Simulation summary

PBEsol line-up and work functions (HSE06 valence edge cancels) run on Ca/BeTe(2 ML)/Ge(110) finished: pinning slope S = 0.14